First-principles data

formula, space group, case, theory, remark, energy relative to the R-3 order [meV/atom]
CdIn2SiO6, R3, R3 order with 38% unlike pairs, DFT-r2SCAN, -, 8.387
CdLa2MnO6, "R3, no. 146", ordered R3 structure with 57% unlike-atom pairs, HISS, doubtful: it includes the strain energy of another functional's geometry, 72.86
WTeO6, P3, -, DFT (LDA), doubtful: it includes the strain energy of another functional's geometry, -4.581
CuAlF6, "P3, no. 143", -, DFT-PBEsol, doubtful, -8.348
GeIrF6, P3, -, SevenNet-0 (machine-learned potential), "doubtful: the cells may differ in a second way, such as a distortion that only some of them made, so their differences needn't come from the stated change", 2.046
MgTiCl6, "P3, no. 143", -, DFT-HSE06, -, 16.66
InTlF6, "P-3, no. 147", -, DFT-HSE06, -, -1.781
AuAgF6, "P3, no. 143", -, DFT-PBEsol, doubtful: two programs disagree under PBEsol, 31.37
Ti3V3MoCo, "Fmmm, no. 69", -, DFT-HSE06, doubtful: it includes the strain energy of another functional's geometry, 8.973
PdRuF6, "P-3, no. 147", -, optPBE-vdW, doubtful: it includes the strain energy of another functional's geometry, 29.48
CuPbF6, "P3, no. 143", -, DFT-PBEsol, doubtful, 18.29
ZnSnCl6, "P3, no. 143", -, vdW-DF-C09, doubtful: it includes the strain energy of another functional's geometry, 42.70
CuGeF6, "P-3, no. 147", -, BEEF-vdW, doubtful: it includes the strain energy of another functional's geometry, 167.8
Hf6NO, "P3, no. 143", -, OFR2, doubtful: it includes the strain energy of another functional's geometry, 1.558